{"formula": "Sn9Si3O16", "sg": "C222, orthorhombic", "case": "+1.5% biaxial strain in the (001) plane", "xc": "PET-MAD-S 1.6 (machine-learned potential)", "E_strain [meV atom⁻¹]": 3.149, "average in-plane stress (tensile positive) [GPa]": 2.255}
{"formula": "GeSi2O6", "sg": "C222, orthorhombic", "case": "+1% biaxial strain in the (010) plane", "xc": "DFT (PBEsol)", "cell parameter a [Å]": 5.195, "lattice parameter b [Å]": 8.937, "length of lattice vector c [Å]": 5.725, "density [g/cc]": 2.809, "mean nearest-neighbour (NN) spacing [Å]": 1.634, "shortest bond length from Si to its first coordination sphere [Å]": 1.621}
{"formula": "Td-tungsten(IV) telluride", "case": "-2% uniaxial strain along [010]", "xc": "PBE+D3(BJ)", "mean atomic volume [A^3/atom]": 24.6}
{"formula": "Pd4Au3Ag2Sn3", "sg": "P-3m1, trigonal", "xc": "DFT (LDA)", "mean density of states in a window of roughly ±0.4 eV centred on EF [states/eV per atom]": 0.398}
{"formula": "Ga2Al2N3P", "sg": "Cm, monoclinic", "xc": "DFT (PBE)", "mean atomic volume [A^3/atom]": 13.4}
{"formula": "KBiHf2O6", "sg": "Amm2, orthorhombic", "xc": "DFT (PBEsol)", "calculated smallest direct gap [eV]": 3.908}
{"formula": "In2ScGaO6", "sg": "P-6m2, hexagonal", "xc": "DFT (PBE)", "remark": "doubtful: it includes the strain energy of another functional's geometry", "heat of formation [eV atom⁻¹]": -2.06}
{"formula": "MgSnZn2O4", "sg": "P-42m, tetragonal", "case": "at 4 GPa", "xc": "DFT (PBE)", "cell parameter a [Å]": 4.808, "length of lattice vector c [Å]": 4.684, "density [g/cc]": 5.179, "mean nearest-neighbour (NN) spacing [Å]": 2.032, "shortest bond length from O to its first coordination sphere [Å]": 1.996, "first-shell O bond distance (max.) [Å]": 2.234}
{"formula": "TiPtSi", "sg": "Pnma, orthorhombic", "case": "-1.2% biaxial strain in the (100) plane", "xc": "DFT (r2SCAN)", "mean atomic volume [A^3/atom]": 14.6}
{"formula": "Ge3Si3N8", "sg": "P-6", "case": "+1% uniaxial strain along [0001]", "xc": "DFT (PBE)", "mean ε_trans [%]": -0.196}
{"formula": "MgFeO2", "sg": "R-3m, rhombohedral", "case": "+3% uniaxial strain along [1-100], other dimensions held", "xc": "optB86b-vdW", "mean density of states in a window of roughly ±0.2 eV centred on EF [states/eV per atom]": 0.482, "average band velocity magnitude at EF [10⁵ m/s]": 1.881, "spin polarisation near the Fermi level [%]": -100, "maximum site-projected spin moment [μB]": 3.554}
{"formula": "WReO6", "sg": "P4/mmm, tetragonal", "case": "+3% biaxial strain in the (110) plane", "xc": "PET-MAD-S 1.6 (machine-learned potential)", "E_strain [meV atom⁻¹]": 30.48, "average in-plane stress (tensile positive) [GPa]": 11.79}
{"formula": "CsInSe3", "sg": "P2_1/c, monoclinic", "xc": "HSE06@PBE", "calculated energy band gap [eV]": 2.31}
{"formula": "CdI2-type platinum(IV) selenide", "case": "+1.5% biaxial strain in the (0001) plane", "xc": "optB88-vdW", "mean density of states in a window of roughly ±0.2 eV centred on EF [states/eV per atom]": 0.215, "E_strain [meV atom⁻¹]": 4.935, "average in-plane stress (tensile positive) [GPa]": 2.335}
{"formula": "Sc2HfO5", "sg": "Cmc21", "xc": "DFT (r2SCAN)", "remark": "doubtful", "hole effective mass (harmonic mean over directions) [m_0]": 1.248}
{"formula": "HGaO2", "sg": "P2_13, cubic", "xc": "DFT (r2SCAN)", "density [g/cc]": 5.680, "mean nearest-neighbour (NN) spacing [Å]": 1.368, "cell parameter a [Å]": 4.934, "minimum nearest-neighbour distance for Ga [Å]": 1.986, "expt.": "HGaO2 (orthorhombic, Pnma): density 5.2 g/cm³"}